Calculated properties

PBEsol on HSE06+D3(BJ) geometries run on a-HfO₂ on monolayer MoS₂, interstitial H (charge +1; 5.4 Å into the amorphous HfO2 from the interface; nearest its centre are H at 0.0 Å, O at 1.0 Å and O at 1.7 Å) in a stack (remark: atoms' shifts narrowly missed their lab check; one small model of the interface) finished: initial-state O 1s binding energy shift due to the defect, for a single atom 1.0 Å from the defect centre = 1.32 eV, initial-state O 1s binding energy shift due to the defect, for a single atom 1.7 Å from the defect centre = 0.33 eV, initial-state O 1s binding energy shift due to the defect, for a single atom 2.4 Å from the defect centre = 0.20 eV, initial-state Hf 4f binding energy shift due to the defect, for a single atom 2.6 Å from the defect centre = 0.31 eV, initial-state O 1s binding energy shift due to the defect, for a single atom 2.6 Å from the defect centre = 0.18 eV, initial-state Hf 4f binding energy shift due to the defect, for a single atom 2.7 Å from the defect centre = 0.18 eV
PBEsol on HSE06 geometries run on HfO₂/Si(001) interface, Si dangling bond (backed by three Si) with added OH (charge 0; 0.5 Å into the amorphous HfO2 from the interface; nearest its centre are O at 0.5 Å, H at 1.0 Å and Si at 1.3 Å) in a stack (remark: atoms' shifts narrowly missed their lab check; one small model of the interface) finished: initial-state O 1s binding energy shift due to the defect, for a single atom 3.2 Å from the defect centre = -0.08 eV, initial-state O 1s binding energy shift due to the defect, for a single atom 3.3 Å from the defect centre = 0.02 eV, initial-state O 1s binding energy shift due to the defect, for a single atom 3.4 Å from the defect centre = 0.00 eV, defect-induced ΔEB(Hf 4f) (initial state, averaged over 2 atoms 3.9 Å from the defect center) = -0.02 eV, initial-state O 1s binding energy shift due to the defect, for a single atom 4.0 Å from the defect centre = 0.00 eV, defect-induced ΔEB(O 1s) (initial state, averaged over 2 atoms 4.1 Å from the defect center) = -0.01 eV